DFT results

Pb2Zn2STe3 [Pm] was studied in GGA-PBEsol, where its electron effective mass m* equals 0.12 m0.

Within HSE06, Ga3BP3Sb [Amm2] is found to have a mass per unit volume of 4.563 g/cm^3, an average nearest-neighbor distance ⟨dNN⟩ of 2.207 angstrom, a lattice constant a of 3.821 angstrom, a b-axis length of 7.608 angstrom, a unit-cell edge length c of 10.88 angstrom and a Ga–neighbour distance averaged over the 4 closest atoms of 2.402 angstrom.

ScZrSnN [P-6m2] was studied in GGA-PBEsol, where its volume equals 16.6 Å^3/atom.

Sr2CdBi2 [Cmc2_1] was studied in GGA-PBEsol, where its volume equals 34.1 Å^3/atom.

Within GGA-PBEsol, IrCu [P4/nmm] (keeping the AgCu lattice) is found to have a ρ(300 K) of 22.7 micro-ohm cm.

WSe3 [Im-3] was studied in GGA-PBEsol, where its volume equals 21.7 Å^3/atom.

Within GGA-PBEsol, RbNaLi2Se2 [P4mm] (remark: without LO-TO splitting) is found to have a top zone-centre optical mode of 391 cm-1.

InAl2NAs2 [Imm2] (-0.75% biaxial strain in the (100) plane) was studied in GGA-PBEsol, where its softest optical mode frequency at q = 0 (negative if unstable) equals 91.81 cm-1.

Within HSE06, Cs2Rb2HFBr2 [P2/m] is found to have a theoretical band-gap energy of 4.42 eV.

SnNb2O6 [C2/c] was studied in LDA, where its heat of formation equals -2.85 eV/atom.

Cu2MnSiSe4 [I-42m] was studied in LDA, where its G_VRH equals 25.71 GPa, its Young's modulus (Voigt–Reuss–Hill average) equals 69.47 GPa, its C11 equals 100.0 GPa, its C12 equals 72.50 GPa, its C13 equals 64.21 GPa and its C33 equals 98.05 GPa.

Ca2O2BrCl2 [C2/m] was studied in LDA, where its DOS within ~0.4 eV of EF equals 0.320 states/eV per atom and its highest Γ-point phonon frequency of the simulation cell equals 1056 cm-1.

In5As2Sb3 [Imm2] ((001) plane strained biaxially by -3%) was studied in r2SCAN+D4, where its volume equals 31.1 Å^3/atom.

Within r²SCAN, RbKGaF5 [Pmmm] is found to have a softest optical mode frequency at q = 0 (negative if unstable) of 65.21 cm-1, an average high-frequency dielectric constant of 1.906 and an orientationally averaged refractive index in the long-wavelength limit of 1.381.

Ca4N2HBr [R-3m] was studied in r²SCAN, where its volume equals 18.1 Å^3/atom.

InGaAs2 [Cm] was studied in MACE-MPA-0 (machine-learned potential), where its volume equals 26.8 Å^3/atom.

layered LiCrO2 [R-3m] was studied in LAK, where its magnetic moment equals 0.75 μB/atom.

AlB3N4 [Pm] (-1% uniaxial deformation along [001]) was studied in DD-PBE0, where its theoretical Eg^dir equals 5.173 eV.

AuCuInGaTeSe3 [P1] was studied in PET-OMat-S (machine-learned potential), where its bulk modulus equals 43 GPa.

Within GGA-PBEsol, Cu3VS3Te [R3m] (remark: without LO-TO splitting) is found to have a top zone-centre optical mode of 441 cm-1.

Zr4Ta4Ag3Au [I4mm] was studied in GGA-PBEsol, where its bulk modulus equals 150 GPa.

ScZr4Al [Cmmm] was studied in r²SCAN (remark: without LO-TO splitting), where its top zone-centre optical mode equals 235 cm-1.

W2Ti [Cmcm] was studied in LAK, where its DOS within ~0.2 eV of EF equals 0.827 states/eV per atom.

CaZnO2 [I41/amd] was studied in r²SCAN, where its heat of formation equals -2.37 eV/atom.

SnSiAs2 [I-42d] was studied in MS-B86bl, where its theoretical band-gap energy equals 0.00 eV.

Within HSE06, Sr4Cd [Pm-3m] is found to have a theoretical band-gap energy of 0.00 eV.

SrGa3Al4 [P4/mmm] was studied in N12, where its heat of formation equals -0.16 eV/atom.

Ga2GeS [R-3m] was studied in HSE06 (remark: without LO-TO splitting), where its top zone-centre optical mode equals 169 cm-1.

Na2LaScSeS3 [Pm] ((010) plane strained biaxially by -1%) was studied in HSE06, where its theoretical band-gap energy equals 2.82 eV.

In2Al3N5 [R-3m] (+1% uniaxial deformation along [11-20]) was studied in r²SCAN, where its volume equals 10.0 Å^3/atom.

Within DD-RSH-CAM, CBrN [Pmmn] (2 GPa) is found to have a theoretical Eg^dir of 8.246 eV.

NiSbTe [P3m1] was studied in BEEF-vdW, where its softest optical mode frequency at q = 0 (negative if unstable) equals 92.95 cm-1.